Compound & Symmetry & Method & Electron effective mass [electron masses] \\
\hline
Rb2PdTeSe & Imm2 & r2SCAN+D3(BJ)-ATM & 0.54 \\